Within ωB97X-D3(BJ), RuCl₄ + (CH₃)₃CNH₂ → Ru((CH₃)₃CNH)Cl₃ + HCl (protonolysis, gas phase) is found to have a H–N bond length (reacting bond, second reactant) of 1.02 angstrom and a H-N Mayer BO (reacting bond, reactant 2) of 0.99.

Within ωB97X-D3(BJ), the gas-phase protolysis Ru(Me-amd)2(CO)2 + CH3CH(CH3)OH → Ru(CH3CH(CH3)O)(Me-amd)(CO)2 + HMe-amd (HMe-amd: N,N'-dimethylacetamidine, Me-amd: N,N'-dimethylacetamidinate) is found to have a distance between the newly bonded H and N atoms in the second product of 1.00 angstrom and a MBO of the newly formed H–N bond in product 2 of 0.97.

the reactant complex of the gas-phase reaction Hf(N(CH3)2)4 + C6H5OH → Hf(OC6H5)(N(CH3)2)3 + HN(CH3)2 (singlet; second reactant: a molecular model of a phenolic hydroxyl; surface modeled: an oxidised carbon mask, or a resist) was studied in ωB97X-D3(BJ), where its H-N internuclear distance for the bond formed in going from reactants to products equals 1.80 angstrom and its hydrogen-nitrogen bond order from Mayer analysis for the bond that the reaction forms equals 0.08.

the reactant complex of the gas-phase protolysis W((CH3)3CN)2(N(CH3)2)2 + CH3OH → W((CH3)3CN)2(N(CH3)2)(CH3O) + HN(CH3)2 (singlet) was studied in ωB97X-D3(BJ), where its H-N internuclear distance for the bond formed in going from reactants to products equals 2.04 angstrom and its hydrogen-nitrogen bond order from Mayer analysis for the bond that the reaction forms equals 0.04.

Within ωB97X-V, the reactant complex of the gas-phase reaction Mo(N(CH3)2)4 + cyclo[NHSiH2NHSiH2] → Mo(cyclo[NSiH2NHSiH2])(N(CH3)2)3 + HN(CH3)2 (singlet; second reactant: a molecular model of a silazane ring of two Si; surface modeled: silicon nitride) is found to have a H-N internuclear distance for the bond formed in going from reactants to products of 2.70 angstrom and a hydrogen-nitrogen bond order from Mayer analysis for the bond that the reaction forms of 0.00.

the product complex of the gas-phase protolysis Sc(N(CH3)2)3 + N2H4 → Sc(N(CH3)2)2(NH2NH) + HN(CH3)2 (singlet) was studied in ωB97X-D3(BJ), where its H-N internuclear distance for the bond formed in going from reactants to products equals 1.02 angstrom and its hydrogen-nitrogen bond order from Mayer analysis for the bond that the reaction forms equals 0.94.